Simulation summary

Formula; Symmetry; Functional; Sommerfeld constant γ [mJ/(mol K²)]
BaIr2C; P4/mmm; PBEsol with the coupling to phonons; 6.82